Within rev-vdW-DF2, CH₃CHI adsorbed on Rh(111) precovered with 2.5 Me-amd per nm² (1.57 nm² cell, Me-amd: N,N'-dimethylacetamidinate) is found to have a nearest surface Rh distance from adsorbate C of 2.02 Å, a nearest surface Rh distance from adsorbate I of 2.65 Å, a longest C-H bond length in the adsorbate of 1.11 Å, a length of the C–C bond in the adsorbed state of 1.51 Å and an intra-adsorbate C–I bond length of 2.25 Å.